First-principles data

Hg₃Cd₃S₅Te (P3m1), neutral native tellurium interstitial (Teᵢ), pure-element reservoirs, 36-atom supercell
functional: SevenNet-l3i5 (machine-learned potential)
energy of formation: 1.18 eV

Sn₃Rh₉Y₃Si₂ (P6̄2m), neutral antisite tin on the silicon sublattice (SnSi), pure-element reservoirs, 34-atom supercell
functional: DFT (r2SCAN)
energy of formation: 1.83 eV

Cd2SSe (I-42d), neutral Se-on-S antisite, 40-atom cell, from the pure elements
functional: PET-OMat-S (machine-learned potential)
energy of formation: 0.06 eV

MgPdGa (I4mm), neutral Mg-on-Ga antisite, 27-atom cell, from the pure elements
functional: SCAN+rVV10
remark: doubtful: it includes the strain energy of another functional's geometry
energy of formation: 0.11 eV

TaHfS₂Se₂ (P3m1), neutral antisite selenium on the sulfur sublattice (SeS) (next to 3 Ta), pure-element reservoirs, 24-atom supercell
functional: r2SCAN+rVV10+SOC
remark: doubtful: it includes the strain energy of another functional's geometry
energy of formation: 0.42 eV

Ga4AlP3As2 (Cm), neutral Al-on-As antisite (next to 2 Al and 2 Ga), 30-atom cell, from the pure elements
functional: DFT (PBEsol)
energy of formation: 3.22 eV

GeSi₅C₅Sn (P2), neutral vacancy on the silicon sublattice (VSi) (site 2 of 3), pure-element reservoirs, 24-atom supercell
functional: SevenNet-0 (machine-learned potential)
energy of formation: 0.69 eV

RhIr₂Cr (P4/mmm), neutral vacancy on the rhodium sublattice (VRh), pure-element reservoirs, 32-atom supercell
functional: AM05
remark: doubtful: it includes the strain energy of another functional's geometry
energy of formation: 3.40 eV

ZrHfSSe₃ (P2/m), neutral vacancy on the selenium sublattice (VSe) (site 3 of 3), pure-element reservoirs, 24-atom supercell
functional: DFT (LDA)
remark: doubtful: it includes the strain energy of another functional's geometry
energy of formation: 3.82 eV

Ge₄SSeTe₂ (R3m), neutral vacancy on the tellurium sublattice (VTe) (site 1 of 2), pure-element reservoirs, 32-atom supercell
functional: r2SCAN+rVV10
remark: doubtful: it includes the strain energy of another functional's geometry
energy of formation: 2.19 eV

Ru₃Sc₃Ge₂Si (P6̄2m), neutral interstitial hydrogen atom (Hᵢ), pure-element reservoirs, 27-atom supercell
functional: hybrid DFT (HSE06)
remark: doubtful: it includes the strain energy of another functional's geometry
energy of formation: 0.21 eV

Y5SnTe4 (I4/m), neutral Y vacancy (next to 1 Sn and 5 Te), 30-atom cell, from the pure elements
functional: hybrid DFT (HSE06)
remark: doubtful: it includes the strain energy of another functional's geometry
energy of formation: 0.99 eV